First-principles data

When In17Mo2O36PaTc in No. 1 (carriers: electrons) is calculated with DFT-HSE06 (remark: without spin-orbit coupling), the me* (HSE06, lightest direction) is 6.01 m_e, the HSE06 conduction-band effective mass in the heavy-mass direction is 10.57 m_e, the assured DOS mass md* for electrons from HSE06 is 4.69 m_e, the Nv*K* (electrons, HSE06) is 0.6, the assured HSE06 conduction-band complexity factor is 0.6 and the HSE06 minimum direct CB1–CB2 splitting near the CBM is 0.04 eV.
We ran DFT-HSE06 on Ba2(SO4)2·H2O in No. 144 (carriers: electrons) and found that its me* (HSE06, lightest direction) is 0.59 m_e, its HSE06 conduction-band effective mass in the heavy-mass direction is 0.59 m_e, its assured DOS mass md* for electrons from HSE06 is 0.57 m_e, its Nv*K* (electrons, HSE06) is 1, its assured HSE06 conduction-band complexity factor is 1 and its HSE06 minimum direct CB1–CB2 splitting near the CBM is 0.50 eV.
When BaCl2Ga2Ge2Mg3O10 in No. 2 (carriers: electrons) is calculated with DFT-HSE06, the me* (HSE06, lightest direction) is 0.35 m_e, the HSE06 conduction-band effective mass in the heavy-mass direction is 0.42 m_e, the assured DOS mass md* for electrons from HSE06 is 0.37 m_e, the Nv*K* (electrons, HSE06) is 1, the assured HSE06 conduction-band complexity factor is 1 and the HSE06 minimum direct CB1–CB2 splitting near the CBM is 1.39 eV.
When ZnGa4GeSi3O15 in P21/m (carriers: electrons) is calculated with DFT-HSE06, the me* (HSE06, lightest direction) is 0.34 m_e, the HSE06 conduction-band effective mass in the heavy-mass direction is 0.63 m_e, the assured DOS mass md* for electrons from HSE06 is 0.48 m_e, the Nv*K* (electrons, HSE06) is 1, the assured HSE06 conduction-band complexity factor is 1 and the HSE06 minimum direct CB1–CB2 splitting near the CBM is 1.23 eV.
When Ga4Sb2O9 in Pbam (carriers: electrons) is calculated with DFT-HSE06, the me* (HSE06, lightest direction) is 0.50 m_e, the HSE06 conduction-band effective mass in the heavy-mass direction is 1.34 m_e, the assured DOS mass md* for electrons from HSE06 is 0.72 m_e, the Nv*K* (electrons, HSE06) is 1.1, the assured HSE06 conduction-band complexity factor is 1.1 and the HSE06 minimum direct CB1–CB2 splitting near the CBM is 0.84 eV.
When AcKS2 in No. 166 (carriers: electrons) is calculated with DFT-HSE06, the me* (HSE06, lightest direction) is 0.58 m_e, the HSE06 conduction-band effective mass in the heavy-mass direction is 0.66 m_e, the assured DOS mass md* for electrons from HSE06 is 1.43 m_e, the Nv*K* (electrons, HSE06) is 3.6, the assured HSE06 conduction-band complexity factor is 3.6 and the HSE06 minimum direct CB1–CB2 splitting near the CBM is 2.07 eV.
We ran DFT-HSE06 on Al2SeTe2 in No. 36 (carriers: electrons) and found that its me* (HSE06, lightest direction) is 0.19 m_e, its HSE06 conduction-band effective mass in the heavy-mass direction is 1.34 m_e, its assured DOS mass md* for electrons from HSE06 is 0.64 m_e, its Nv*K* (electrons, HSE06) is 2.5, its assured HSE06 conduction-band complexity factor is 2.3 and its HSE06 minimum direct CB1–CB2 splitting near the CBM is 0.00 eV.
We ran DFT-HSE06 on GeO3Tl2 in No. 15 (carriers: electrons) and found that its me* (HSE06, lightest direction) is 0.39 m_e, its HSE06 conduction-band effective mass in the heavy-mass direction is 1.66 m_e, its assured DOS mass md* for electrons from HSE06 is 0.90 m_e, its Nv*K* (electrons, HSE06) is 1.7, its assured HSE06 conduction-band complexity factor is 1.7 and its HSE06 minimum direct CB1–CB2 splitting near the CBM is 0.03 eV.